Computed values

r2SCAN meta-GGA run on melt-quenched amorphous InGaZnO₄ (quench rate 3 K/ps), O atom (bonded to 2 In and 1 Ga; to 2 In, 1 Ga and 1 Zn without the defect; 2.42 Å from the defect) at an O vacancy holding one H (charge -1; as H on metal; the missing O was bonded to 3 In; nearest metals In at 1.6 Å, In at 2.1 Å, In at 2.2 Å, Ga at 2.9 Å and Ga at 3.5 Å) (remark: not checked against measurements; a learned potential made the glass; metals trap two of the electrons, and in HSE06 such forms are almost never as stable as charge +1; without the cell's charged background, about 0.2 eV higher per unit of positive charge; with the core hole its sign may differ) finished: O 1s binding energy shift in the initial-state approximation, relative to the O mean in the pristine film = -0.27 eV, initial-state ΔBE(O 1s) vs. the same atom without the defect = -0.17 eV
r2SCAN meta-GGA run on a-In–Ga–Zn–O with cation ratio In:Ga:Zn = 3:1:2, O atom (bonded to 2 In, 1 Ga and 1 Zn; to 1 In and 3 Zn without the defect; 3.54 Å from the defect) at interstitial H (charge -1; as a hydroxyl; nearest metals Ga at 2.3 Å, In at 2.7 Å, In at 2.7 Å, Zn at 3.1 Å and In at 3.2 Å) (remark: not checked against measurements; a learned potential made the glass; metals trap two of the electrons, and in HSE06 such forms are almost never as stable as charge +1; includes a lasting rearrangement of the glass; without the cell's charged background, about 0.2 eV higher per unit of positive charge; with the core hole its sign may differ) finished: O 1s binding energy shift in the initial-state approximation, relative to the O mean in the pristine film = 0.35 eV, initial-state ΔBE(O 1s) vs. the same atom without the defect = 0.48 eV
r2SCAN meta-GGA run on a-In–Ga–Zn–O with cation ratio In:Ga:Zn = 4:2:3, O atom (bonded to 2 In and 2 Zn; 2.77 Å from the defect) at an O vacancy (charge 0; the missing O was bonded to 2 In and 1 Ga; nearest metals Ga at 1.4 Å, In at 1.8 Å, In at 2.3 Å, Zn at 2.7 Å and Zn at 3.4 Å) (remark: not checked against measurements; a learned potential made the glass; with the core hole its sign may differ) finished: O 1s binding energy shift in the initial-state approximation, relative to the O mean in the pristine film = -0.06 eV, initial-state ΔBE(O 1s) vs. the same atom without the defect = -0.01 eV
r2SCAN meta-GGA run on a-In–Ga–Zn–O with cation ratio In:Ga:Zn = 2:1:1, O atom (bonded to 1 In, 2 Ga and 1 Zn; 2.52 Å from the defect) at an O vacancy holding one H (charge +1; as H on metal; the missing O was bonded to 2 Ga and 1 Zn; nearest metals Ga at 1.8 Å, Zn at 1.9 Å, Ga at 2.6 Å, Ga at 2.7 Å and Ga at 3.7 Å) (remark: not checked against measurements; a learned potential made the glass; without the cell's charged background, about 0.2 eV higher per unit of positive charge; with the core hole its sign may differ) finished: O 1s binding energy shift in the initial-state approximation, relative to the O mean in the pristine film = 0.43 eV, initial-state ΔBE(O 1s) vs. the same atom without the defect = 0.07 eV
r2SCAN meta-GGA run on amorphous In-Ga-Zn oxide (In:Ga:Zn = 1:1:2), O atom (bonded to 1 Ga and 2 Zn; 3.20 Å from the defect) at an O vacancy (charge +2; the missing O was bonded to 2 Ga and 1 Zn; nearest metals Zn at 1.9 Å, Ga at 2.2 Å, Zn at 2.5 Å, Zn at 2.6 Å and Ga at 2.9 Å) (remark: not checked against measurements; a learned potential made the glass; includes a lasting rearrangement of the glass; without the cell's charged background, about 0.2 eV higher per unit of positive charge; with the core hole its sign may differ) finished: O 1s binding energy shift in the initial-state approximation, relative to the O mean in the pristine film = -0.74 eV, initial-state ΔBE(O 1s) vs. the same atom without the defect = -0.17 eV